crystal & case & method & remark & result \\
\hline
sinoite (Si$_{2}$N$_{2}$O) & Sc on the Si site, spin-1/2 center with charge 0 and roughly C1 symmetry & HSE & - & total spin-up minus spin-down population of the N atoms 0.94 electrons; total spin-up minus spin-down population of the O atoms 0.07 electrons; total spin-up minus spin-down population of the Sc atoms -0.01 electrons; total spin-up minus spin-down population of the Si atoms 0.00 electrons \\
amorphous multicomponent oxide with In, Ga and Zn cations in a mole ratio of 10:1:1 & Ga atom (bonded to 5 O; 3.90 Å from the defect) at an O vacancy with one H 2.7 Å away (charge -1; as H on metal; the missing O was bonded to 3 In; the metals nearest to the vacant site are Ga at 1.6 Å, In at 2.1 Å, In at 2.1 Å, In at 2.2 Å and In at 3.9 Å) & r²SCAN & such values missed their lab check; a learned potential made the glass; it may ionize in a larger cell; metals trap two of the electrons, and in HSE06 such forms are almost never as stable as charge +1 & ⁷¹Ga QCC (C_Q) -22.8 MHz; EFG asymmetry parameter η 0.71 \\
amorphous multicomponent oxide with In, Ga and Zn cations in a mole ratio of 1:3:6 & O atom (bonded to 1 In and 2 Zn at 1.84 to 2.13 Å), quenched sample no. 8, free of defects & HSE06 on r2SCAN geometries & such values missed their lab check; a learned potential made the glass & oxygen-17 quadrupolar coupling C_Q 5.91 MHz \\
F_O defect in amorphous InGaZnO$_{4}$ with a low mass density of 5.53 g cm⁻³ & O site, first coordination shell in the undefected structure: 2 Ga (1.81, 1.90 Å) + 1 In (2.14 Å) & HSE06 (relaxed in HSE06) & a learned potential made the glass; not checked against measurements; one site in one model & Fermi level, counted upwards from the conduction band minimum, at which the ion takes two electrons and parts into a neutral O vacancy and a distant ion (charge +1) 0.26 eV \\
rearranged amorphous Si$_{3}$N$_{4}$ with F and NH & one impact of a neutral 50 eV Ar atom, normal incidence, impact line 0.33 Å from a H atom 1.0 Å below the top and 0.78 Å from a N atom 1.8 Å below the top, slab at 0 K & r2SCAN molecular dynamics & one trajectory, not a mean; a learned potential made the glass & minimum projectile–F distance along the trajectory 2.16 angstrom; minimum projectile–H distance along the trajectory 1.30 angstrom; minimum projectile–N distance along the trajectory 1.67 angstrom; minimum projectile–Si distance along the trajectory 1.83 angstrom; peak recoil kinetic energy of any single Si atom in the slab 2.78 eV; peak recoil kinetic energy of any single N atom in the slab 8.54 eV \\
perovskite SrZrO3 with 1 Mg for Zr and 2 La for Sr in 8 formula units & lowest arrangement found, stress-free, space group P1 & GGA-PBEsol & not checked against measurements & theoretical electronic band gap 3.65 eV \\
SiH3CH3 adsorbed on Si-terminated PtSi(011) (axes b < a < c) precovered with 4.4 PF3 per nm² & 1.58 nm² cell & rev-vdW-DF2 & this method missed its lab check on clean surfaces; the layer rearranges into a lower form than its reference; the search may have missed a lower arrangement of the layer & ΔE$_{ads}$ (negative for stable adsorption) -0.34 eV; E$_{ads}$ − E$_{ads}$(clean surface), positive if weaker -0.04 eV \\
Mg-Mo co-doped wurtzite GaN with 25% Mg and 8.33% Mo on the cation sites & stress-free, one Ga$_{32}$Mg$_{12}$Mo$_{4}$N$_{48}$ SQS, homogeneous ferroelectric reversal along the path through the layered-hexagonal nonpolar reference & HSE06 on r2SCAN+rVV10 geometries & not checked against measurements; an electronic state is unsure; a structure has almost no gap, so the k-mesh may be too coarse & activation barrier for ferroelectric switching 267.8 meV per formula unit \\
Si-B bond cleavage of the [SiF$_{3}$-BH$_{3}$]⁻ cluster (model of Si:B) by OH⁻ (aq) & extra explicit waters: 3, etchant: 1 M, mechanism: associative & PBE0-D3(BJ)/SMD//B3LYP-D4 & this method missed its lab check; continuum solvation is poor at so high a charge & Gibbs free energy of the third intermediate (adduct) relative to the separated reactants at 25 °C 12.0 kJ mol⁻¹; ΔG of the product complex vs. separated reactants (25 °C) -92.4 kJ mol⁻¹ \\
Si-N bond breaking by acid hydrolysis (H$_{3}$O⁺, aqueous) in the SiF$_{3}$-NHCH$_{3}$ cluster model of SiCN & extra explicit waters: 3, etchant: 1 M, mechanism: associative & r2SCAN-D4/SMD//B3LYP-D4 & this method missed its lab check; probably too high, as the hydronium must stay beside the bond; ωB97M-V's Si-N barriers are far below those from measured etch rates & Gibbs energy of activation at 25 °C taken as the largest increase from the reactants or any preceding minimum on or off the reaction path 62.2 kJ mol⁻¹; log10 of the Eyring rate constant per bond (s⁻¹) at 25 °C and 1 M etchant 1.9 \\
Si$_{0.5}$Ge$_{0.5}$(100) with Si–OH and Ge–H on every dimer, alternating sides along the dimer row & O atom (in O3Ru; bonded to Ru, and to Si of the surface) of reacted RuO4 (split into O2Ru (on Ge and Si), O (on Si) and O (on Ge and Si)), adsorbed at a surface density of 0.82 × 10¹⁴ per cm² & PBEsol ΔSCF on r2SCAN+rVV10 geometries & not checked against measurements; one random arrangement of the alloy; other products may be lower; less sure, as electrons probably drifted into a level that the hole pulls down & O 1s XPS chemical shift referenced to the O atom bonded to Ru in the free RuO$_{4}$ molecule -4.40 eV \\
amorphous multicomponent oxide with In, Ga and Zn cations in a mole ratio of 2:3:1 & Zn atom (bonded to 5 O; 3.92 Å from the defect) at an O vacancy (charge +2; the missing O was bonded to 2 In and 2 Zn; nearest metals In at 1.8 Å, Zn at 2.0 Å, Zn at 2.3 Å, In at 3.0 Å and Ga at 3.3 Å) & r²SCAN & not checked against measurements; a learned potential made the glass; without the cell's charged background, about 0.2 eV higher per unit of positive charge; with the core hole its sign may differ & initial-state Zn 1s binding energy relative to the average for zinc in the defect-free film 0.32 eV; initial-state zinc 1s core-electron binding energy minus that of the same atom without the defect -0.19 eV \\